amorphous InGaZnO4, O atom (bonded to 1 In and 2 Ga; 2.57 Å from the defect) at interstitial H (charge -1; as H on metal; nearest metals Zn at 1.7 Å, Ga at 1.7 Å, Zn at 2.7 Å, Ga at 3.2 Å and Ga at 3.2 Å) / r2SCAN (remark: such values missed their lab check; a learned potential made the glass; usually not the lowest form at this charge) / ¹⁷O QCC (C_Q): 5.06 MHz / EFG tensor asymmetry: 0.72